Computed values

Formula  Method  Result
the gas-phase protolysis TaF4I + HI → TaF3I2 + HF  ωB97X-D3(BJ)  length of the reacting Ta–F bond in the first reactant 1.88 angstrom; Mayer bond order of the first reactant's reacting tantalum–fluorine bond 1.04; Hirshfeld atomic charge on tantalum in reactant 1 0.86 e; reacting H-I bond distance in reactant 2 1.61 angstrom; Mayer's bond order for the reacting hydrogen-iodine bond in the second-listed reactant 0.99
Ta(NH2)F4 + NH3 → Ta(NH2)2F3 + HF (gas-phase protonolysis)  ωB97X-D3(BJ)  length of the reacting Ta–F bond in the first reactant 1.88 angstrom; Mayer bond order of the first reactant's reacting tantalum–fluorine bond 1.00; Hirshfeld atomic charge on tantalum in reactant 1 0.95 e; reacting H-N bond distance in reactant 2 1.01 angstrom; Mayer's bond order for the reacting hydrogen-nitrogen bond in the second-listed reactant 1.00